Computed values

frolovite (Ca[B(OH)4]2)
functional: r2SCAN+rVV10
valence band DOS mass: 11 m0
effective DOS N_v (T = 300 K): 8.6e+20 per cm³
energy separation between the two highest valence bands: 0.07 eV

C6H18CoHgN4S5Sb2 in P-1, triclinic
functional: r2SCAN+rVV10
valence band DOS mass: 10 m0
effective DOS N_v (T = 300 K): 8e+20 per cm³
separation of the two highest valence bands in the VBM spin channel: 0.06 eV

SrGa2Cl8 in P2/c, monoclinic
functional: r2SCAN+rVV10
valence band DOS mass: 4.8 m0
effective DOS N_v (T = 300 K): 2.6e+20 per cm³
energy separation between the two highest valence bands: 0.00 eV

NiPuBr6 in C2/m, monoclinic
functional: r2SCAN+U+rVV10
valence band DOS mass: 4.5 m0
effective DOS N_v (T = 300 K): 2.4e+20 per cm³
separation of the two highest valence bands in the VBM spin channel: 0.00 eV

AuAlSe2 in C2, monoclinic
functional: r2SCAN+rVV10
valence band DOS mass: 3.6 m0
effective DOS N_v (T = 300 K): 1.7e+20 per cm³
energy separation between the two highest valence bands: 0.40 eV

Bi(NO3)3 in P21/c, monoclinic
functional: r2SCAN+rVV10
valence band DOS mass: 9.6 m0
effective DOS N_v (T = 300 K): 7.5e+20 per cm³
energy separation between the two highest valence bands: 0.00 eV

TlAgHg2Cl8 in P-1, triclinic
functional: r2SCAN+rVV10
valence band DOS mass: 3.8 m0
effective DOS N_v (T = 300 K): 1.9e+20 per cm³
energy separation between the two highest valence bands: 0.34 eV

AgPd2F11 in Ibam, orthorhombic
functional: r2SCAN+rVV10
valence band DOS mass: 9.4 m0
effective DOS N_v (T = 300 K): 7.2e+20 per cm³
energy separation between the two highest valence bands: 0.00 eV

ZnAs2F8 in C2/c, monoclinic
functional: r2SCAN+rVV10
valence band DOS mass: 11 m0
effective DOS N_v (T = 300 K): 9.4e+20 per cm³
energy separation between the two highest valence bands: 0.00 eV

C12H14O4Zn in Cc, monoclinic
functional: r2SCAN+rVV10
valence band DOS mass: 10 m0
effective DOS N_v (T = 300 K): 8.5e+20 per cm³
energy separation between the two highest valence bands: 0.00 eV

C14H13AgBF4N5 in P-1, triclinic
functional: r2SCAN+rVV10
valence band DOS mass: 10 m0
effective DOS N_v (T = 300 K): 8e+20 per cm³
energy separation between the two highest valence bands: 0.24 eV

vivianite-type Mg3(PO4)2·8H2O
functional: r2SCAN+rVV10
valence band DOS mass: 12 m0
effective DOS N_v (T = 300 K): 9.9e+20 per cm³
energy separation between the two highest valence bands: 0.00 eV